Within PBEsol on r2SCAN+rVV10 geometries, an m-Hf₀.₅Zr₀.₅O₂ (1̄11) slab in vacuum (P21/c, 6 cation layers) (Hf and Zr in alternate planes, with 2 H2O taken up on each face, doped with 1 La for Hf and 1 interstitial H per 44 Å² cell, dopants in the second cation layer at the face with the higher vacuum level before doping) (remark: not checked against measurements) is found to have a dissolution energy of hexagonal La₂O₃ together with H₂O (displaced host cations form monoclinic HfO₂) of 0.656 eV per La.
Within PBEsol on r2SCAN+rVV10 geometries, a free-standing (101) film of 6 cation layers cut from tetragonal (P42/nmc) HfO2 (indexed on a 3.6 × 3.6 × 5.2 Å cell, with 2 H2O taken up on each face, doped with 2 La for Hf and 1 O vacancy per 45 Å² cell, dopants in the middle layers) (remark: not checked against measurements; the doped film is only metastable) is found to have a La dissolution energy from hexagonal-phase La₂O₃, with monoclinic HfO₂ as by-product of -0.176 eV per La.
a free-standing (111)-cut slab of CaF₂-type CeO₂ (Fm-3m) containing 6 cation planes (1×2 cell, bare, doped with 2 La for Ce and 1 O vacancy per 102 Å² cell, dopants in the middle layers) was studied in LDA on r2SCAN+rVV10 geometries (remark: not checked against measurements), where its solution energy (taking up hexagonal La2O3 and giving off fluorite CeO2) equals 0.232 eV per La and its absolute value of the change in the vacuum potential jump on dopant incorporation equals 0.11 eV.
Within r2SCAN+rVV10, an m-ZrO₂ (001) slab in vacuum (P21/c, 6 cation layers) (2×1 cell, bare, doped with 2 La for Zr and 1 O vacancy per 54 Å² cell, dopants in the middle layers) (remark: not checked against measurements; the doped film is only metastable) is found to have a La dissolution energy from hexagonal-phase La₂O₃, with monoclinic ZrO₂ as by-product of 0.362 eV per La and an absolute value of the change in the vacuum potential jump on dopant incorporation of 0.37 eV.